First-principles data

ωB97X-D3(BJ) run on gaseous LaCp2Br⁺, doublet, cation of: bromobis(cyclopentadienyl)lanthanum finished: highest Hirshfeld spin population on one cyclopentadienyl ligand = 0.83, Hirshfeld spin population on the Br atom = 0.12